Simulation summary

Crystal  Symmetry  Functional  Result
Ba2Al6O11  Pnnm  r²SCAN  avg. Bader vol. (Ba) 23.9 Å^3; avg. Bader vol. (Al) 3.4 Å^3; avg. Bader vol. (O) 15.4 Å^3
Hf3N2  R-3c  r²SCAN  avg. Bader vol. (Hf) 15.3 Å^3; avg. Bader vol. (N) 11.6 Å^3
C10H11CdNO8  P-1  r²SCAN+rVV10  avg. Bader vol. (N) 11.6 Å^3; avg. Bader vol. (H) 3.6 Å^3; avg. Bader vol. (Cd) 15.5 Å^3; avg. Bader vol. (C) 8.0 Å^3; avg. Bader vol. (O) 17.0 Å^3
GdPd2Si2  I4/mmm  r²SCAN  avg. Bader vol. (Gd) 17.0 Å^3; avg. Bader vol. (Pd) 18.8 Å^3; avg. Bader vol. (Si) 15.7 Å^3
Sc6Ir5Cu  Cmmm  r²SCAN  avg. Bader vol. (Sc) 9.7 Å^3; avg. Bader vol. (Ir) 24.7 Å^3; avg. Bader vol. (Cu) 17.5 Å^3
Ag2PbMnF8  P2/m  r²SCAN+U  avg. Bader vol. (Ag) 19.8 Å^3; avg. Bader vol. (Pb) 22.0 Å^3; avg. Bader vol. (Mn) 6.3 Å^3; avg. Bader vol. (F) 13.3 Å^3
Pd7AuTe2  I4/mmm  r²SCAN  avg. Bader vol. (Pd) 17.2 Å^3; avg. Bader vol. (Au) 17.8 Å^3; avg. Bader vol. (Te) 21.0 Å^3
Sn4SbP2  R-3m  r²SCAN+rVV10  avg. Bader vol. (Sn) 23.7 Å^3; avg. Bader vol. (Sb) 30.4 Å^3; avg. Bader vol. (P) 24.6 Å^3